Formula; Symmetry; System; Method; Formation energy [eV per atom]; measured
AgAuF4; I4/mcm; -; rev-vdW-DF2; -1.15; -
BiTh2O5I; P4/nmm; -; r2SCAN+rVV10; -3.19; -
Fe6ZnGa; Fm-3m; -; DFT (r2SCAN); -0.06; -
ScTi8Cl18; P2/m; -; r2SCAN+U+rVV10; -1.91; -
LaUO4; I41/a; -; DFT (PBE); -3.37; -
TlInS2; I4/mcm; -; DFT (PBEsol); -0.51; -
TlSbSe2; P21/m; -; r2SCAN+rVV10; -0.39; -
Rh3Pt; I4/mmm; -; DFT (r2SCAN); -0.02; -
FeF3; Im-3; -; hybrid DFT (HSE06); -2.69; FeF3 (R-3c): formation enthalpy -1045 kJ/mol (298 K)
ilmenite-type MgGeO3; R-3; -; DFT (r2SCAN); -2.34; MgGeO3 (phase not stated): formation enthalpy -1208.3 kJ/mol (298 K)
Ba2CuOsO6; I4/mmm; -; DFT (r2SCAN); -1.94; -
VRu2Rh; Cmcm; no spin; DFT (r2SCAN); -0.24; -